DFT results

| crystal | case | method | remark | result |
|---|---|---|---|---|
| Si(110) surface with its remaining dangling bonds terminated by H | reaction SiCl4(g) → SiCl3* + Cl* (dissociative adsorption) at two top atoms that surface each other across a trough (bare Si and bare Si), surface cell area 1.25 nm² | transition-state theory on HSE06-D3(BJ)//r²SCAN+rVV10 | r2SCAN+rVV10 missed its lab check on barriers | log10(k/s⁻¹) from the adsorbed state at 800 °C 9.6; log10(k/s⁻¹) from the adsorbed state at 1000 °C 10.1 |
| amorphous SiO2 with 4.1 OH per nm² | etch step (*O)2SiF2 + HCl(g) + H2O(g) → (*O)SiClF2 + *OH + H2O(g) (HCl breaking the Si-O back bond, with H2O as the proton's relay; once the site has reacted with 1 HF), at a site where one Si atom starts bonded to F at 1.57, F at 1.58, O at 1.59, O at 1.61 Å, 1.45 nm² cell | transition-state theory on ωB97M-V//r²SCAN+rVV10 | r2SCAN+rVV10 missed its lab check on barriers; one patch of a glass that a learned potential made; one site of one small amorphous model; the products lie above the transition state; the surface is metastable, as it has a lower form | log10(k/s⁻¹) from the adsorbed state at 25 °C -4.7; log10(k/s⁻¹) from the adsorbed state at 250 °C 2.2; log10(k/s⁻¹) from the adsorbed state at 600 °C 5.8 |
| otherwise hydrogen-covered silicon (001)-(2×1) surface | reaction Si2H6(g) → SiH3* + SiH3* (dissociative adsorption; SiH3 goes to the Si atom and SiH3 to the C atom) at the two atoms of one dimer (bare Si and bare C), surface cell area 2.36 nm² | transition-state theory on ωB97M-V//r²SCAN+rVV10 | r2SCAN+rVV10 missed its lab check on barriers | log10(k/s⁻¹) from the adsorbed state at 800 °C 9.2; log10(k/s⁻¹) from the adsorbed state at 1000 °C 9.6 |
| Ge(100)-(2×1) passivated with one Cl per dimer atom (two per dimer) | etch step (*Ge)GeCl3 → *GeCl + GeCl2(g) (GeCl2 leaving; once the site has reacted with 2 HCl), surface unit cell of 1.28 nm² | transition-state theory on HSE06-D3(BJ)//r²SCAN+rVV10 with a CCSD(T) cluster correction | r2SCAN+rVV10 missed its lab check on barriers; includes the strain of a crowded layer | log10 of the first-order rate constant k (s⁻¹) for crossing the barrier at 25 °C -6.2; log10 of the first-order rate constant k (s⁻¹) for crossing the barrier at 250 °C 2.2; log10 of the first-order rate constant k (s⁻¹) for crossing the barrier at 600 °C 6.6 |
| NH<sub>2</sub>/NH-terminated β-Si<sub>3</sub>N<sub>4</sub>(0001) (6.0 NH<sub>2</sub>/nm², 6.0 NH/nm²) | etch step (*N)ZrF3 + HF(g) → *NH + ZrF4(g) (HF breaking the last Zr-N back bond; once the site has reacted with 2 HF; Zr in place of the reacting Si atom; the site also has a dative bond to *NH2), 1.50 nm² supercell | transition-state theory on RPBE//r²SCAN+rVV10 | r2SCAN+rVV10 missed its lab check on barriers; a lower adsorbed state, with the proton already passed, may exist; the products lie above the transition state | log10(k/s⁻¹) for barrier crossing from the adsorbed state at 25 °C -3.0; log10(k/s⁻¹) for barrier crossing from the adsorbed state at 250 °C 3.7; log10(k/s⁻¹) for barrier crossing from the adsorbed state at 600 °C 7.2 |
| otherwise H-covered Si(110) | reaction Cl* + H* → HCl(g) (recombinative desorption) at two top atoms that surface each other across a trough (Si-Cl and Ge-H), 1.25 nm² cell | transition-state theory on RPBE//r²SCAN+rVV10 | r2SCAN+rVV10 missed its lab check on barriers; the products lie above the transition state | base-10 logarithm of the barrier-crossing rate constant in s⁻¹ at 400 °C -3.5; base-10 logarithm of the barrier-crossing rate constant in s⁻¹ at 600 °C 0.5; base-10 logarithm of the barrier-crossing rate constant in s⁻¹ at 800 °C 3.1; base-10 logarithm of the barrier-crossing rate constant in s⁻¹ at 1000 °C 4.8 |
| hydroxylated (0001) slab of hexagonal La<sub>2</sub>O<sub>3</sub> bearing 10.0 OH per square nanometer of surface | reaction O-H* + AlMe2(OiPr) → O-AlMe(OiPr)* + CH4 (first ligand exchange), surface cell area 1.20 nm² | transition-state theory on ωB97M-V//r²SCAN+rVV10 | r2SCAN+rVV10 missed its lab check on barriers; a higher saddle may lie on the way | log10(k/s⁻¹) from the adsorbed state at 100 °C 0.8; log10(k/s⁻¹) from the adsorbed state at 200 °C 3.2; log10(k/s⁻¹) from the adsorbed state at 300 °C 4.8; log10(k/s⁻¹) from the adsorbed state at 400 °C 5.9 |
| adsorbate-free Ru(0001) | reaction N2H4 → NHNH2* + H* (dissociative adsorption), surface cell area 1.01 nm² | transition-state theory on r²SCAN+rVV10 | this method missed its lab check on barriers | log10(k/s⁻¹) from the adsorbed state at 100 °C 3.8; log10(k/s⁻¹) from the adsorbed state at 200 °C 5.8; log10(k/s⁻¹) from the adsorbed state at 300 °C 7.1; log10(k/s⁻¹) from the adsorbed state at 400 °C 8.1 |
| CoO(100) at zero adsorbate coverage | ligand transfer O* + SF4 → O-SF3* + F*, which hands F to a top Co atom (originally bonded to 5 O), surface unit cell of 1.42 nm² | transition-state theory on HSE06-D3(BJ)//r²SCAN+rVV10 | not checked against measurements; a higher saddle may lie on the way; a surface atom is also pulled from its site | log10(k/s⁻¹) from the adsorbed state at 150 °C -4.3; log10(k/s⁻¹) from the adsorbed state at 250 °C -1.0; log10(k/s⁻¹) from the adsorbed state at 350 °C 1.2 |
| hydroxylated α-Al<sub>2</sub>O<sub>3</sub>(0001) surface (15.3 bridging OH nm⁻²) | reaction O-MoF5* + H2O → O-MoF4(OH)* + HF (co-reactant's ligand exchange; following O-H* + MoF6 → O-MoF5* + HF; the grafted Mo is bonded to one O of the surface), surface cell area 1.37 nm² | transition-state theory on HSE06-D3(BJ)//r²SCAN+rVV10 | r2SCAN+rVV10 missed its lab check on barriers; the saddle may be that of another motion | log10(k/s⁻¹) from the adsorbed state at 300 °C 2.5; log10(k/s⁻¹) from the adsorbed state at 400 °C 3.6 |
| hydroxylated ZnO (wurtzite) (0001), 5.6 bridging OH/nm^2 | reaction O-H* + GaCl3 → O-GaCl2* + HCl (first ligand exchange), surface cell area 1.08 nm² | transition-state theory on HSE06-D3(BJ)//r²SCAN+rVV10 | r2SCAN+rVV10 missed its lab check on barriers; the polar slab has an unscreened field; the products lie above the transition state; the saddle may be that of another motion | log10 of the rate constant in s⁻¹ from an intermediate at 100 °C -12.8; log10 of the rate constant in s⁻¹ from an intermediate at 200 °C -7.1; log10 of the rate constant in s⁻¹ from an intermediate at 300 °C -3.4; log10 of the rate constant in s⁻¹ from an intermediate at 400 °C -0.7 |
| HfF4(100) | ligand transfer F* + Hacac → acac* + HF, which hands acac to a top Hf atom (originally bonded to 6 F), 1.52 nm² cell | transition-state theory on rev-vdW-DF2//r²SCAN+rVV10 | r2SCAN+rVV10 missed its lab check on barriers; the products lie above the transition state | log10(k/s⁻¹) from the adsorbed state at 150 °C 6.9; log10(k/s⁻¹) from the adsorbed state at 250 °C 8.1; log10(k/s⁻¹) from the adsorbed state at 350 °C 8.9 |
| OH-covered a-HfO<sub>2</sub> with 6.7 OH nm⁻² | reaction O-Hf(NMe2)3* + H2O → O-Hf(NMe2)2(OH)* + HNMe2 (co-reactant's ligand exchange; following O-H* + Hf(NMe2)4 → O-Hf(NMe2)3* + HNMe2; the grafted Hf is bonded to one O and one OH of the surface), surface cell area 1.19 nm² | transition-state theory on HSE06-D3(BJ)//r²SCAN+rVV10 | r2SCAN+rVV10 missed its lab check on barriers; a barrierless path may exist; one patch of a glass that a learned potential made; the barrier may be largely the molecule's release from another site | log10(k/s⁻¹) from the adsorbed state at 100 °C 10.9; log10(k/s⁻¹) from the adsorbed state at 200 °C 11.3; log10(k/s⁻¹) from the adsorbed state at 300 °C 11.5; log10(k/s⁻¹) from the adsorbed state at 400 °C 11.7 |
| otherwise clean Si(001)-2×1 with one Ga atom in the nearest like top site not bonded to the site | reaction Cl* + H* → HCl(g) (recombinative desorption) at neighbouring atoms of two dimers in one row (Si-Cl and Si-H), surface cell area 2.36 nm² | transition-state theory on HSE06-D3(BJ)//r²SCAN+rVV10 | r2SCAN+rVV10 missed its lab check on barriers; the products lie above the transition state; the saddle may be that of another motion | base-10 logarithm of the barrier-crossing rate constant in s⁻¹ at 400 °C -3.1; base-10 logarithm of the barrier-crossing rate constant in s⁻¹ at 600 °C 1.0; base-10 logarithm of the barrier-crossing rate constant in s⁻¹ at 800 °C 3.6; base-10 logarithm of the barrier-crossing rate constant in s⁻¹ at 1000 °C 5.4 |